r2SCAN+rVV10 with HSE06 band edges predicts that a zinc interstitial (Zn<sub>i</sub>) in BiSbTe<sub>3</sub> in No. 10 (ordered phase of the alloy, optimal growth conditions for incorporation, Zn chemical potential -0.85 eV relative to its elemental reference) (remark: an unsure finite-size correction; a lower state may be missing; not checked against measurements) has a defect formation energy at the valence band maximum (q = +2) of 0.45 eV, a defect formation energy at the valence band maximum (q = 0) of 1.22 eV and a ΔH<sub>f</sub> (E<sub>F</sub> = E<sub>VBM</sub> + E<sub>g</sub>/2) of 1.06 eV.